{"compound": "interstitial oxygen at the coincidence interface joining the (110) face of tetragonal WSi2 to the tantalum-terminated (0001) face of TaN in the WC structure", "system": "A = 0.71 nm² per solute, coincidence lattice of 4:9 surface meshes, azimuthal rotation 0.2°, TaN strained by 3.1% and 2.3%", "method": "r²SCAN", "remark": "this method missed its lab check; an idealized interface, with no sites tried inside the TaN; the host has moments that may be an artifact; the conductor would break within itself first", "Rice-Wang change in cleavage work per impurity atom (negative when embrittling), impurity left on the TaN side of the cleaved interface [eV]": -2.76, "change in Griffith work of interfacial separation due to the solute, per unit area, solute on the TaN free surface after cleavage [J/m^2]": -0.62}
{"compound": "carbon", "space_group": "No. 227", "system": "interstitial N atom (N_{i}), RTA solution at 300 K, charge-neutral centers with 1 unpaired electron, N_def = 1×10^20 cm^-3", "method": "r²SCAN + T-matrix and Boltzmann transport", "remark": "this method missed its lab check; leaves out scattering by the defect's spin or reorientation", "phonon frequency f_50 at 50% of the accumulated κph [THz]": 6.3, "mean free path below which phonons carry 50% of the heat [nm]": 1400}
{"compound": "gas-phase dissociative ionization e⁻ + GaH2Et → GaHEt + H⁺ + 2 e⁻", "method": "r²SCAN-D4//ωB97X-D3(BJ)", "remark": "not checked against measurements", "thermochemical threshold at 0 K [eV]": 16.90}
{"compound": "low-density non-crystalline InGaZnO4 (mass density 5.24 g/cm³)", "system": "O atom (bonded to 2 Ga and 1 Zn; 3.00 Å from the defect) at interstitial H (charge -1; as H on metal; nearest metals Ga at 1.6 Å, Ga at 2.5 Å, In at 2.7 Å, Ga at 3.2 Å and Ga at 3.8 Å)", "method": "HSE06 on r²SCAN geometries", "remark": "such values missed their lab check; a learned potential made the glass; usually not the lowest form at this charge", "oxygen-17 quadrupolar coupling C_Q [MHz]": 5.53}